First-principles data

Compound, Symmetry, Case, Method, Remark, Result
Si3N4 (silicon nitride), "P31c, #159", "α-Si3N4-type structure, in tension along [10-10], other stresses relaxed", RPBE, the same calculation in r2SCAN missed its lab check, ideal tensile strength (first maximum of the true stress) 47.2 GPa
TiO2 (titanium dioxide), "I4_1/amd, #141", "anatase structure, in tension along [001], other stresses relaxed", HSE06 on r²SCAN geometries, the same calculation in r2SCAN missed its lab check; in r2SCAN an instability sets in before the peak, ideal tensile strength estimated at the r2SCAN peak strain 18.0 GPa
Co, P63/mmc, "in tension along [0001], other stresses relaxed", r²SCAN, "the same calculation in PBEsol missed its lab check; this functional wrongly puts hcp cobalt above fcc, which may make its peak early; in PBEsol an instability sets in before the peak", ideal tensile strength (first maximum of the true stress) 38.1 GPa
CuPd, "Pm-3m, #221", "in tension along [111], other stresses relaxed", GGA-PBEsol, the same calculation in r2SCAN missed its lab check; in r2SCAN an instability sets in before the peak, ideal tensile strength (first maximum of the true stress) 18.7 GPa